DFT results

formula & space group & case & observed & method & result \\
\hline
Mo$_{2}$MnB$_{2}$ & P4/mbm & - & - & PBE & largest atomic moment 2.02 μB; magnetisation 0.00 T; size of the spin polarisation at Fermi level 0.0 %; lead of parallel spins over the best other order -22 meV per magnetic atom \\
MnSb2 & I4/mcm & - & - & PBE & magnetic moment 0.00 μB per atom \\
CaFeO(AsO$_{4}$) & C2/c & - & - & r²SCAN & magnetic moment 0.00 μB per atom \\
lutetium(III) selenide & C2/m & - & - & HSE06 & theoretical least direct gap 1.86 eV \\
Mn2O3 & R-3 & - & Mn2O3 (cubic, Ia-3): density = 4.81 g/cm³; Mn2O3 (phase not stated): cohesive energy = 4.71 eV per atom (heats of formation) & r²SCAN & density 5.23 g/cm³; energy above competing phases 6 meV/atom; cohesive energy 5.06 eV/atom \\
ZrTaNi2Si2 & P-62m & - & - & r²SCAN & bulk modulus 196 GPa \\
YTiF$_{6}$ & Immm & - & - & r²SCAN+U & largest atomic moment 0.73 μB; magnetisation 0.08 T; lead of parallel spins over the best other order 0.0 meV per magnetic atom \\
LiY$_{2}$CuTe$_{4}$ & R3m & - & - & r²SCAN+rVV10 & density 5.60 g/cm³; energy above competing phases 18 meV/atom; cohesive energy 4.34 eV/atom \\
Ba3OsON4 & I4/mcm & - & - & r²SCAN & formation energy -1.17 eV per atom \\
ScTiAl4Si2 & P-4m2 & no spin & - & PBE & density 3.39 g/cm³; cohesive energy 4.43 eV/atom; states at Fermi level 0.25 per eV per atom \\
BaHgTl & P6$_{3}$/mmc & - & - & r²SCAN & shear modulus 17 GPa; Young's modulus 43 GPa \\
NaMn2HS2 & I4mm & - & - & r²SCAN & volume 18.2 Å³ per atom \\
Li$_{2}$PtP & P6$_{3}$/mmc & - & - & r²SCAN & shear modulus 39.6 GPa; Young's modulus 101 GPa \\
CoMnSe2 & I-42d & - & - & r²SCAN & formation energy -0.62 eV per atom \\
BaBeSi$_{2}$O$_{6}$ & P1 & - & - & HSE06 & theoretical band gap 7.23 eV \\
cesium hexafluorobismuthate & Fm$\bar{3}$m & - & - & PBE & formation energy -2.23 eV per atom \\
Cu$_{2}$ZnAl$_{3}$ & Cmcm & - & - & r²SCAN & formation energy -0.10 eV per atom \\
TiVNi$_{2}$Si$_{2}$ & Pmn2$_{1}$ & - & - & r²SCAN & magnetic moment 0.16 μB per atom \\
K3Bi8 & P-4m2 & - & - & r²SCAN & magnetic moment 0.00 μB per atom \\
SrN2 & I4/mmm & - & - & PBE & volume 15.5 Å³ per atom \\
SrPb2NiO6 & R3 & - & - & r²SCAN+U & density 8.04 g/cm³; energy above competing phases 58 meV/atom \\
Hf$_{2}$CuSb$_{3}$ & P$\bar{4}$m2 & - & - & r²SCAN & shear modulus 50 GPa; Young's modulus 129 GPa \\
BiCl3 & P21/m & - & - & HSE06 & theoretical band gap 3.99 eV \\
BaSr$_{5}$O$_{6}$ & P4/mmm & - & - & r²SCAN & theoretical band gap 2.66 eV \\